Computed values

Formula, Space group, System, Theory, Remark, Surface formation energy [J m-2], experimental value
stishovite (SiO2), P42/mnm, "(001) surface, 4.0 Å film", DFT (PBEsol), -, 3.2, SiO2 (phase not stated): mean surface energy 0.307 J/m² (silica)
(1 0 0)-oriented monoclinic CoNiGeSi surface, P21, d_slab = 4.6 Å, WC, doubtful: it includes the strain energy of another functional's geometry, 1.2, -
(1 1 0)-oriented tetragonal Ti3NbN4 surface, P4/mmm, d_slab = 6.5 Å, MACE-MPA-0 (machine-learned potential), -, 1.2, -
rock-salt CaO, Fm-3m, "(001) surface, 14.5 Å film", DFT-LDA, -, 0.9, "CaO (Fm-3m): mean surface energy 1.31 J/m² (298 K, surface enthalpy)"
SnO2, P3221, "(0001) surface, 14.6 Å film", MACE-MPA-0 (machine-learned potential), -, 0.3, -
(0 1 0)-oriented orthorhombic NbWB2 surface, Amm2, d_slab = 6.4 Å, MACE-MPA-0 (machine-learned potential), -, 3.3, -
(1 0 0)-oriented bct elemental tin surface, I4/mmm, d_slab = 7.9 Å, PET-OMAD-S (machine-learned potential), -, 0.6, Sn (phase not stated): mean surface energy 0.68 J/m² (at melting point)
(1 0 0)-oriented tetragonal Ni3Fe surface, I4/mmm, d_slab = 5.2 Å, PET-OMat-S (machine-learned potential), -, 2.5, -